Simulation summary

According to r²SCAN+rVV10, an isolated slab with 6 metal-atom layers built from bulk P42/nmc ZrO₂ in the (101) orientation (indexing cell 3.6 × 3.6 × 5.2 Å, adsorbates: none, defects per 45 Å² cell: 2 Nd_Zr and 1 V_O, dopant location: middle layers) (remark: not checked against measurements; the doped film is only metastable) has an average ECN of Nd of 7.75, a mean neodymium bond length ⟨d⟩ of 2.405 angstrom, a mean QTAIM charge of Nd of 2.17 e, a minimum Nd–Nd separation of 3.59 angstrom, a min. V_O–Nd spacing of 4.05 angstrom and an avg. bond-vector change (far from dopants) of 0.15 angstrom.